Computed values

Compound; Space group; System; Method; Result
1:2 ordered perovskite barium calcium tantalate; -; electrons; r2SCAN+SOC; highest power factor over relaxation time (with a coefficient of at least 100 microvolt per K, 300 K) 14 ×10¹⁰ W/(m K² s)
cubic Al1 Ba2 O6 Sb1; #225; for T = 300 K; r2SCAN; "frequency below which heat is carried in 100 nm grains (50%) 97 cm-1; frequency below which heat is carried in 100 nm grains (90%) 341 cm-1"